First-principles data

1. amorphous Al<sub>2</sub>O<sub>3</sub> with 7.2 OH per 100 Å² of surface, reaction O-H* + MoO2Cl2 → O-MoO2Cl* + HCl at a full inhibitor layer of butanoic acid (bound by nPrCOOH + OH* → C4H7O2* + H2O; 4.5 per nm²), cell footprint 1.11 nm², gas pressure set to 10 Pa: transition-state theory on rev-vdW-DF2//r2SCAN+rVV10 (remark: not checked against measurements; from a constrained structure, not a true saddle; one patch of a glass that a learned potential made; the constraint may raise the top; the slab has a lower form; the true top may be higher; with estimated vibrations) E<sub>a</sub>(from adsorbed state, 400 °C) in the Arrhenius rate law 2.53 eV, log10 k<sub>fwd</sub> (k<sub>fwd</sub> in s⁻¹, adsorbed reactant) at 400 °C -6.6, log10 γ (γ = reaction probability per collision) at 400 °C -21.1
2. amorphous SiO<sub>2</sub> with 4.1 OH per 100 Å² of surface, reaction OctSH → C8H17S* + H* (by S-H scission, opening one of the surface's Si-O bonds; OctSH = 1-octanethiol), cell footprint 2.90 nm², gas pressure set to 10 Pa: transition-state theory on rev-vdW-DF2//r2SCAN+rVV10 (remark: this method missed its lab check on sticking probabilities; a lower path may exist; one patch of a glass that a learned potential made; the slab has a lower form; with estimated vibrations) E<sub>a</sub>(from adsorbed state, 250 °C) in the Arrhenius rate law 1.67 eV, log10 k<sub>fwd</sub> (k<sub>fwd</sub> in s⁻¹, adsorbed reactant) at 250 °C -4.1, log10 of the backward rate constant (s⁻¹) at 250 °C 4.0, lg(r<sub>f</sub> / s⁻¹) per site, reverse reaction excluded, T = 250 °C -9.8
3. a-Si<sub>3</sub>N<sub>4</sub> slab terminated by NH<sub>2</sub> (4.3 nm⁻²) and NH (4.3 nm⁻²), reaction [C5H7O2]* + Mo(MeCp)(CO)2(NO) → [C5H7O2]Mo(MeCp)(CO)(NO)* + CO (Mo(MeCp)(CO)2(NO) = dicarbonyl(methylcyclopentadienyl)(nitrosyl)molybdenum) at a full inhibitor layer of acetylacetone (enol) (bound by Hacac + NH2* → C5H7O2* + NH3; 3.4 per nm²), cell footprint 1.16 nm², gas pressure set to 10 Pa: transition-state theory on optB88-vdW//r2SCAN+rVV10 (remark: not checked against measurements; from a constrained structure, not a true saddle; its edge-sharing tetrahedra may be unusually reactive; one patch of a glass that a learned potential made; the slab has a lower form; with estimated vibrations) E<sub>a</sub>(from adsorbed state, 250 °C) in the Arrhenius rate law 1.60 eV, log10 k<sub>fwd</sub> (k<sub>fwd</sub> in s⁻¹, adsorbed reactant) at 250 °C -3.1, log10 of the backward rate constant (s⁻¹) at 250 °C 7.3, log10 γ (γ = reaction probability per collision) at 250 °C -14.2
4. clean tungsten (110) surface, reaction FC6H4NH2 → C6H5FN* + H* (by N-H scission), cell footprint 1.13 nm², gas pressure set to 10 Pa: transition-state theory on optB88-vdW//r2SCAN+rVV10 (remark: r2SCAN+rVV10 missed its lab check on sticking probabilities) E<sub>a</sub>(from adsorbed state, 250 °C) in the Arrhenius rate law 0.75 eV, log10 k<sub>fwd</sub> (k<sub>fwd</sub> in s⁻¹, adsorbed reactant) at 250 °C 6.2, log10 of the backward rate constant (s⁻¹) at 250 °C 2.8, log10 γ (γ = reaction probability per collision) at 250 °C 0.0
5. amorphous HfO<sub>2</sub> with 6.7 OH per 100 Å² of surface, reaction [C5H7O2]* + Ru(tmm)(CO)3 → [C5H7O2]Ru(tmm)(CO)2* + CO (Ru(tmm)(CO)3 = tricarbonyl(trimethylenemethane)ruthenium) at a full inhibitor layer of acetylacetone (enol) (bound by Hacac + OH* → C5H7O2* + H2O; 3.3 per nm²), cell footprint 1.19 nm², gas pressure set to 10 Pa: transition-state theory on optB88-vdW//r2SCAN+rVV10 (remark: not checked against measurements; one patch of a glass that a learned potential made; with estimated vibrations) E<sub>a</sub>(from adsorbed state, 250 °C) in the Arrhenius rate law 2.18 eV, log10 k<sub>fwd</sub> (k<sub>fwd</sub> in s⁻¹, adsorbed reactant) at 250 °C -7.8, log10 of the backward rate constant (s⁻¹) at 250 °C 8.8, log10 γ (γ = reaction probability per collision) at 250 °C -19.5